{"compound": "aqueous cleavage of the Si-Si bond of SiH(OSiH3)(SiH3)-SiH3 (a cluster model of silicon's native oxide) by OH⁻ with N(CH3)4⁺", "system": "with 3 extra water molecules treated explicitly, 1 mol L⁻¹ preassembled etchant, via an associative pathway", "method": "LC-ωPBE-D3(BJ)/SMD//B3LYP-D4", "remark": "this method missed its lab check; the change with temperature is unreliable; rough, as its top isn't a saddle", "log10 of the Eyring rate per bond in s⁻¹ (80 °C, 1 mol/L of preassociated etchant)": 7.3}
{"compound": "Cu(111) (clean surface)", "system": "C atom (bonded to 3 H and N; one of 6 alike) of intact adsorbed SiMe(NMe2)3, 1.14 nm⁻² coverage", "method": "PBEsol ΔSCF on r2SCAN+rVV10 geometries", "remark": "not checked against measurements; the hole is probably overscreened in this small cell", "core-level C 1s binding-energy shift (relative to C bonded to 3 H and N in gaseous SiMe(NMe2)3, after adding the adsorbate-free surface's work function) [eV]": -0.38}
{"compound": "HfZrO4", "space_group": "Pc", "system": "La on Hf's site next to Sc on Hf's site, polar orthorhombic phase, Hf and Zr in alternate (001) planes, charge -1, spin 1/2, about C1 symmetry, nucleus: Zr with 7 O at 2.02 to 2.29 Å, 2.09 Å from the atom with the most spin", "method": "HSE06", "remark": "this charge is never the stable one; the isotropic part is numerically unsure by about 3 MHz; the isotropic part lacks core polarization", "principal ⁹¹Zr hyperfine value (smallest in size) [MHz]": 14.2, "principal ⁹¹Zr hyperfine value (middle in size) [MHz]": 14.7, "principal ⁹¹Zr hyperfine value (largest in size) [MHz]": 16.6}
{"compound": "TiN", "space_group": "Fm3̄m, No. 225", "system": "ordered alloy with Cr on 1 of 8 Ti sites, neutral Ti7CrN8 cell of symmetry Fm-3m, in tension along [100], other stresses relaxed", "method": "PBEsol", "true tensile stress (at 1% tensile strain) [GPa]": 5.58, "true tensile stress (at 2.5% tensile strain) [GPa]": 12.9, "true tensile stress (at 5% tensile strain) [GPa]": 22.1, "true tensile stress (at 7.5% tensile strain) [GPa]": 27.9, "true tensile stress (at 8.8% tensile strain) [GPa]": 29.1, "true tensile stress (at 10% tensile strain) [GPa]": 29.5}
{"compound": "Ga_1 on clean AlN(101̄0)", "method": "transition-state theory on r2SCAN+rVV10", "remark": "this method missed its lab check on barriers", "rate per path of hopping in the easiest direction (25 °C) [s⁻¹]": 7.9e+08, "rate per path of hopping in the easiest direction (100 °C) [s⁻¹]": 3.8e+09, "rate per path of hopping in the easiest direction (250 °C) [s⁻¹]": 2.3e+10, "rate per path of hopping in the easiest direction (400 °C) [s⁻¹]": 6.4e+10}
{"compound": "Hf₀.₅Zr₀.₅O₂ (polar orthorhombic, No. 29) doped with Sc and Mo on 12.5% and 6.25% of the cation sites respectively", "system": "zero stress, one Hf₁₃Zr₁₃Sc₄Mo₂O₆₄ SQS supercell, best unconstrained minimum-energy path found for switching 32 f.u.", "method": "r2SCAN", "remark": "not checked against measurements", "switching barrier [meV per formula unit]": 23.2}
{"compound": "an O vacancy with added H near the interface of amorphous Hf0.5Zr0.5O2 on amorphous SiO2", "system": "0.3 Å into the amorphous Hf0.5Zr0.5O2 from interface 1", "method": "HSE06", "remark": "one site in one model; a metastable level; the passivant doesn't stay bonded at the defect; includes a wider rearrangement of the stack; this method missed its lab check", "transition level above valence band of amorphous Hf0.5Zr0.5O2 (+3/+2) [eV]": 4.89, "transition level above valence band of amorphous Hf0.5Zr0.5O2 (+2/+1) [eV]": 0.28}
{"compound": "a-InGaZnO₄", "system": "O atom (bonded to 2 In and 1 Ga; 3.09 Å from the defect) at an O vacancy with one H 2.2 Å away (charge -1; as H on metal; the missing O was bonded to 1 In, 1 Ga and 1 Zn; the metals nearest to the vacant site are In at 1.6 Å, Ga at 1.7 Å, Zn at 2.5 Å, Zn at 2.7 Å and Ga at 3.7 Å)", "method": "r2SCAN", "remark": "not checked against measurements; a learned potential made the glass; metals trap two of the electrons, and in HSE06 such forms are almost never as stable as charge +1; without the cell's charged background, about 0.2 eV higher per unit of positive charge; with the core hole its sign may differ", "initial-state O 1s binding-energy shift (relative to its element's mean in the defect-free film) [eV]": 0.20, "initial-state O 1s binding-energy shift (relative to the same atom without the defect) [eV]": -0.22}
{"compound": "the aqueous cleavage of the Si-Ge bond of SiH(OH)2-GeH3 (a cluster model of SiGe) by HF with H3O⁺", "system": "3 further explicit waters, etchant at 1 mol/L, its parts already together, associative path", "method": "PBE0-D3(BJ)/SMD//B3LYP-D4", "remark": "this method missed its lab check; in ωB97M-V/SMD it lies below a neighboring minimum, so is no barrier from that side", "Gibbs energy of the third transition state relative to the separated reactants (2 H transfers, 25 °C) [kJ/mol]": 52.8}
{"compound": "amorphous In-Zn mixed oxide with a molar In-to-Zn ratio of 5:1", "system": "O atom (bonded to 3 In at 2.07 to 2.11 Å), undefected host, quenched structure no. 6", "method": "r2SCAN", "remark": "such values missed their lab check; a learned potential made the glass", "quadrupole coupling C_Q of ¹⁷O [MHz]": 5.97, "field-gradient asymmetry η": 0.39}
{"compound": "reaction [In(C₂H₄NO₂)₂(H₂O)₂]⁺ + C₂H₄NO₂⁻ ⇌ [In(C₂H₄NO₂)₃] + 2 H₂O in aqueous solution", "system": "ligand, in any protonation state: glycinate", "method": "LC-ωPBE-D3(BJ)/SMD//B3LYP-D4 with no outer waters", "remark": "the same calculation in ωB97M-V/SMD missed its lab check; the method's mean absolute error on like measurements is 10.4 log units", "log10 of the binding constant at 25 °C": 16.2}
{"compound": "cubic BAs", "space_group": "F4̄3m, No. 216", "system": "W in an interstitial position (Wᵢ), uncharged defects at 1E20/cm3, 300 K, relaxation-time approx.", "method": "PBEsol (partly with r2SCAN force constants) + T-matrix and Boltzmann transport", "remark": "the same calculation in r2SCAN missed its lab check; from a small supercell, whose images affect the defect strongly; the force constants are rough", "phonon frequency (below which 50% of the heat is carried) [THz]": 1.1, "phonon mean free path (below which 50% of the heat is carried) [nm]": 1500}
{"compound": "CH₄ adsorbed on the CH₃-precovered Si-terminated CoSi₂(111) surface (5.4 CH₃/nm²)", "system": "periodic surface cell of 1.12 square nanometres", "method": "optB88-vdW//rev-vdW-DF2", "remark": "the same calculation in rev-vdW-DF2 missed its lab check on clean surfaces; the surface itself rearranges", "adsorption energy (negative if bound) [eV]": -0.22, "change in adsorption energy from the clean surface (positive if weaker) [eV]": -0.06}
{"compound": "amorphous Al2O3 with 7.2 OH per nm²", "system": "Zn atom (in C2H5Zn; bonded to C, and to 2 O of the surface) of the adsorbed product of the step O-H* + ZnEt2 → O-ZnEt* + C2H6, coverage 0.90 per nm²", "method": "PBEsol ΔSCF on r2SCAN+rVV10 geometries", "remark": "not checked against measurements; one small patch, and a learned potential made the glass; the surface is metastable, as it has a lower form; the product may have lower forms", "core-level Zn 2p3/2 binding-energy shift (relative to Zn bonded to 2 C in gaseous ZnEt2) [eV]": -0.80}
{"compound": "(112̄1)/[11̄00] symmetric tilt GB in hcp Ti", "system": "tension ⊥ GB, T = 0 K, fixed lateral cell, 36-site bicrystal, min. width 5.1 Å, GB–GB distance 13 Å, E_cut 450 eV, ε vs. clean bicrystal length, tension > 0", "method": "PBEsol", "remark": "a lower structure of the boundary may exist; the cell's two boundaries interact", "normal stress (at 30% strain) [GPa]": 18.3, "normal stress (at 33% strain) [GPa]": 18.8}
{"compound": "Si₀.₅Ge₀.₅(001) channel strained to Si with HfO₂/SiO₂ as gate dielectric", "system": "O atom (bonded to 2 Si at 1.65 to 1.66 Å with an angle of 139°; 2.6 Å from the defect's centre; 2.9 Å into the amorphous SiO2 from the Si0.5Ge0.5/SiO2 interface at the channel's upper face) at an O vacancy (charge 0; 2.3 Å into the amorphous SiO2 from the Si0.5Ge0.5/SiO2 interface at the channel's upper face) in a stack", "method": "r2SCAN ΔSCF on HSE06 geometries", "remark": "atoms' shifts narrowly missed their lab check; one small model of the interface; the alloy is an ordered stand-in", "core-level O 1s binding-energy shift (relative to the mean line inside the amorphous SiO2 on the channel's upper face without the defect) [eV]": -0.41}
{"compound": "Ta₂C", "space_group": "P3̄m1, No. 164", "system": "dissolved Pt, Δμi ≤ 0 and vacancy E_f ≥ 0 as the only bounds on the rich limits, no limits from other compounds", "method": "PBEsol on r2SCAN geometries", "remark": "not checked against measurements; this route is in doubt", "equilibrium activation energy of diffusion as an interstitial, from its most stable site (Ta-rich) [eV]": 6.47, "equilibrium activation energy of diffusion as an interstitial, from its most stable site (C-rich) [eV]": 7.47}
{"compound": "single gas-phase pair of neutral Lu and Re atoms", "system": "ΔE = E_pair − ΣE_atom, lowest electronic state identified", "method": "scalar-relativistic Hartree-Fock", "remark": "not checked against measurements; lacks spin-orbit coupling, which matters here", "interaction energy (1.1 Å apart) [eV]": 159.8, "interaction energy (1.2 Å apart) [eV]": 99.34, "interaction energy (1.3 Å apart) [eV]": 62.60, "interaction energy (1.4 Å apart) [eV]": 39.92, "interaction energy (1.5 Å apart) [eV]": 25.96, "interaction energy (1.6 Å apart) [eV]": 16.95}
{"compound": "aqueous conversion of [Mo(C2H4NO2)(H2O)4]²⁺ (octahedral, quartet, ligand bound by 1 amine N and 1 carboxyl O) to [Mo(C2H5NO2)(OH)(H2O)4]²⁺ (octahedral, quartet, ligand bound by 1 carboxyl O, protonated at amine N)", "system": "balanced by liquid water; ligand, in any protonation state: glycinate", "method": "ωB97M-V/SMD//B3LYP-D4 with no outer waters", "remark": "not checked against measurements", "standard Gibbs energy change at 25 °C [kJ/mol]": 15.1}
{"compound": "SiO2", "space_group": "P42/mnm", "system": "rutile-type structure, in tension along [110], other stresses relaxed", "method": "PBEsol", "true tensile stress (at 1% tensile strain) [GPa]": 5.34, "true tensile stress (at 2.5% tensile strain) [GPa]": 12.4}
{"compound": "reaction Mo((CH3)3CN)2(N(CH3)2)2* → Mo((CH3)3CN)2(N(CH3)2)* + N(CH3)2* on Mo/Si-terminated tetragonal MoSi2(110)", "method": "optB88-vdW//rev-vdW-DF2", "remark": "this method puts whole depositions too far uphill", "reaction energy (each species adsorbed separately) [eV]": -0.99}
{"compound": "Cl-modified Al(110) (4.4 Cl nm⁻² added to the bare surface)", "system": "recoil ejection of Cl from the surface, outermost Cl coordinated to 1 Al of the surface, kicked straight out along the normal, lateral cell area 0.90 nm², 0 K", "method": "PBEsol on r2SCAN geometries", "remark": "the same calculation in r2SCAN missed its lab check on differences between elements' cohesive energies", "frozen-atom removal energy (to take neutral Cl far away with every atom frozen) [eV]": 3.91}
{"compound": "β-Si₃N₄", "space_group": "P6₃/m, No. 176", "system": "H–O defect pair (Hᵢ–O_N), 3-coordinate N site, mean N–Si bond length 1.74 Å, spin-only moments 1 μB (charge -1) and 0 μB (charge -2), charge -1 in a higher-lying local minimum", "method": "DD-r2SCAN", "remark": "one charge is never the lowest (negative U); it has rearranged away from the named sites; the pair isn't bound at some charges; such values missed their lab check", "relaxation energy (charge -1, from the geometry of charge -2) [eV]": 1.96, "relaxation energy (charge -2, from the geometry of charge -1) [eV]": 2.08}
{"compound": "bare InP(110) surface", "system": "O atom (bonded to P of the surface) of reacted N2O (split into N2 (with no bond to the surface) and O (on P)), 0.68 nm⁻² coverage", "method": "PBEsol ΔSCF on r2SCAN+rVV10 geometries", "remark": "not checked against measurements; other products may be lower", "core-level O 1s binding-energy shift (relative to O bonded to N in gaseous N2O) [eV]": -7.60}